Compound; Space group; Case; Theory; Result
Zr4PdAg; P4/mmm; -; r2SCAN meta-GGA; DOS within ~0.4 eV of EF 0.578 states/eV per atom
Ca1 O2 Se2 W1; I41, tetragonal; -; optB88-vdW; mean atomic volume 20.2 A^3/atom
Ba2 Cl1 Ga1 O3; P4/nmm, tetragonal; on the lattice of Ba2InO3Cl; r2SCAN meta-GGA; theoretical smallest valence-to-conduction band gap at the same k-point 2.175 eV
PtCl3I; C2/m; -; TASK; theoretical smallest valence-to-conduction band gap at the same k-point 0.866 eV
Ga2 Ni1 Pd1; P4/mmm, tetragonal; -; r2SCAN meta-GGA; "lattice parameter a 2.941 Å; cell parameter along the c axis 6.103 Å; crystal density 9.580 g/cc; avg. NN distance rNN 2.541 Å"
Ta2SiC; P63/mmc; -; DFT (PBEsol); formation energy -0.61 eV atom⁻¹
Al1 As2 Ga3 In1 Sb3; Cm, monoclinic; at 4.5 GPa; HSE06 hybrid DFT; "lattice parameter a 13.78 Å; lattice parameter b 4.170 Å; cell parameter along the c axis 10.26 Å; crystal density 5.598 g/cc; avg. NN distance rNN 2.509 Å; min. In–1NN distance 2.717 Å"
S5 Sb4 Te1; C2/m, monoclinic; -; r²SCAN+SOC; mean atomic volume 34.8 A^3/atom
MgZn5S5Se; P3m1; -; r2SCAN meta-GGA; formation energy -1.07 eV atom⁻¹
C1 F2 Sc2; R-3m, rhombohedral; -; SevenNet-l3i5+D3(BJ) (machine-learned potential); mean atomic volume 12.8 A^3/atom
Al1 Cu1 Ni1 Pd1; I-4m2, tetragonal; -; rMS-RPBEl; mean atomic volume 12.6 A^3/atom
Al1 In2 N5 Sc2; Imm2, orthorhombic; -; PET-OMat-S (machine-learned potential); mean atomic volume 11.6 A^3/atom
CaCuO2; P4/mmm; -; DFT-LDA; mean atomic volume 11.0 A^3/atom
MnP-type nickel monogermanide; -; -; r2SCAN meta-GGA; "electron-phonon interaction constant lambda 0.225; 300 K electron mean free path 12.67 nm"
MgY2ScP; P4/mmm; -; HSE06 hybrid DFT; "c33 145.3 GPa; c44 33.54 GPa; ν (Hill average) 0.220; longitudinal sound velocity vl (polycrystalline) 5.984 km/s; polycrystalline shear wave velocity 3.587 km/s; Debye temperature from elastic constants 388.5 K"
Ge1 Mg3 O1; Pm-3m, cubic; -; rev-vdW-DF2; formation energy -1.19 eV atom⁻¹